DFT results

Ir(111) slab with an adatom, added Ir atom (originally bonded to 3 Ir) carrying 2 Cl and 2 PMe3, in-plane supercell area: 1.59 nm2 / r2SCAN+rVV10 (remark: a state may be metastable) / net Bader charge on the Ir atom 0.24 e / total ligand charge by Bader partitioning -0.10 e / displacement of the Ir atom toward the vacuum 0.54 Å / bond length from the Ir atom to its nearest bonded surface atom 2.75 Å / number of unbroken bonds between the Ir atom and the surface 2